Calculations on RuNi2Co (I4/mmm, no. 139) with r²SCAN (remark: doubtful: two programs disagree under PBEsol) yield an excess enthalpy over a mechanical mixture of P4/mmm CoNi3 and P4/mmm CoRu3 of 165.3 meV/atom.